DFT results

Task: estimate the PBEsol on HSE06 geometries result for an Os-for-Ga substitution in indium gallium zinc oxide (P2/m) (Ga and Zn ordered in rows, charge +2, spin 1/2, about Cs symmetry, nucleus: Ga with 4 O at 1.87 to 1.93 Å, 3.19 Å from the atom with the most spin) (remark: the isotropic part lacks core polarization).
Answer: isotropic hyperfine parameter a(⁶⁹Ga) -58.2 MHz and axial hyperfine coupling constant b of ⁶⁹Ga (with A∥ = a + 2b) 0.48 MHz

Task: estimate the r²SCAN on r²SCAN+rVV10 geometries result for a surface O atom (bonded to Si, and to Hf of the adsorbate; 0.4 Å below the adsorbate-free surface's top heavy atom) beside the adsorbed product of the step O-Hf(OEt)3* + H2O → O-Hf(OH)(OEt)2* + EtOH (earlier: Hf(OEt)4 monomer binds at O-H and loses OEt as EtOH) on α-cristobalite SiO2(101) with 4.9 single silanols per nm² (coverage 0.61 per nm²) (remark: the product may have lower forms).
Answer: atoms-in-molecules (AIM) charge on O in the ground state -1.46 e and Bader charge of O with the core hole (hole charge included) -0.83 e

Task: estimate the r²SCAN+rVV10 result for a 3-atom Co cluster on bare Si(100), with buckled dimers (p(2×2)) (lowest heaped or upright form) (remark: an atom lies within the surface).
Answer: minimum Co-Co interatomic distance in the cluster 2.38 angstrom, d_min(Si_surf) 2.20 angstrom, total Hirshfeld spin moment of the cluster 2.8 Bohr magnetons and adhesion energy of the cluster to the support, without cluster relaxation energy (positive = attractive) 8.23 eV

Task: estimate the r²SCAN+rVV10 result for a substrate-free HfO2 film 8 cation layers thick, cut parallel to the (100) plane of the tetragonal P42/nmc crystal (indexing cell: 3.6 × 3.6 × 5.2 Å, surface substitution: O → 2 F, count on each face: 2 per 37 Å² cell) (remark: not checked against measurements).
Answer: parent-crystal ΔE vs. bulk monoclinic (P21/c) 127.8 meV per cation

Q: What does DD-r²SCAN give for Ca on Ga's site next to interstitial H in wurtzite GaN (P63mc) (net spin 1 μB at charge +1 and 0 μB at charge 0) (remark: such values missed their lab check)?
A: The classical (Franck-Condon) emission energy for radiative electron capture at charge +1 is 2.68 eV and the vertical photoionisation energy for hole release from charge state +1 is 1.01 eV.

Task: estimate the rev-vdW-DF2//r²SCAN+rVV10 result for the reaction RuO4 → RuO4* (between the inhibitors) at a full inhibitor layer of butylphosphonic acid (bound by BuPO3H2 → PC4H10O3* + ½ H2; 5.7 per nm²), less one molecule per cell, on bare Ru(0001) (1.57 nm² cell) (remark: not checked against measurements; its electronic state is in doubt; other bonds change too; the reference layer relaxed to a lower form).
Answer: reaction energy to the adsorbed products, relative to the separated reactants -3.98 eV